Calculated properties

[PET-OMAD-S (machine-learned potential)] Au-Ag compound Au7Ag5 (space group C2/m, #12) (remark: without LO-TO splitting): ω_max(Γ) = 162 cm⁻¹
[PBEsol] monoclinic La2MnNiO6: E_form = -2.54 eV/atom
[HISS] RhNbO4 (space group P2/c), (001) surface, 12.8 Å film: calculated electronic band gap = 2.76 eV
[HISS] Mn-Co-Zn compound Mn2CoZn (space group P4mm, #99), (110)-oriented surface, 4.0 Å thick layer: total magnetic moment per atom = 2.52 μB/atom
[LDA] Zr-Ga compound Zr5Ga3 (space group P63/mcm, #193), Al_{Ga}, 16.7% Al doping: density of states within about 0.4 eV of the Fermi energy = 1.045 states/eV per atom
[HSE06] Cd5SSe3Te(11-20) slab (space group R3m, #160), 8.6 Å thick layer: surface energy per unit area = 0.27 J/m2
[LDA] Mn-Co-Al compound MnCo2Al3 (space group P4/mmm, #123): total magnetic moment per atom = 0.30 μB/atom
[HSE06] copper mercury tin telluride Cu2HgSnTe4 (space group I-42m, #121), Cl_{Te}, on 1 of 16 sublattice sites: calculated HOMO-LUMO energy gap ΔEHL = 0.000 eV
[HSE06] hafnium zirconium nitride Hf3Zr6N (space group Cmc21, #36), (110)-oriented surface, 8.3 Å thick layer: calculated electronic band gap = 0.00 eV
[PBEsol] BaPt4In (space group F-43m), neutral In-on-Pt antisite, 24-atom cell: density of states within about 0.4 eV of the Fermi energy = 0.354 states/eV per atom
[BEEF-vdW] scandium indium gallium nitride Sc4InGaN2 (space group P-6m2, #187), (11-20)-oriented surface, 8.0 Å thick layer: vacuum work function = 3.18 eV
[SevenNet-0 (machine-learned potential)] Ag2V3S6Se(10-10) slab (space group P-62m, #189), 9.4 Å thick layer: surface energy per unit area = 0.66 J/m2
[r²SCAN+D3(BJ)] CaV2O6 (space group C2/c), (001) surface, 8.3 Å film: surface energy per unit area = 0.74 J/m2
[rVV10] Hf2Sn3S10 (space group P-3m1), neutral Hf vacancy, 45-atom cell, from the pure elements: formation enthalpy = 7.03 eV
[HSE06] lanthanum yttrium scandium oxide LaYSc2O6 (space group Pmn21, #31), (010)-oriented surface, 11.5 Å thick layer: calculated electronic band gap = 4.80 eV
[PBEsol] Cr-Pd-Ag-Au compound Cr2Pd2AgAu3 (space group Fmmm, #69): density of states within about 0.4 eV of the Fermi energy = 0.652 states/eV per atom, spin polarization P close to the Fermi level = 78.83 %, Voigt–Reuss–Hill shear modulus = 54.82 GPa, Hill-averaged Young's modulus = 147.9 GPa, highest zone-center phonon frequency of the computed cell = 218.7 cm⁻¹, largest atomic spin magnetic moment = 3.608 μ_B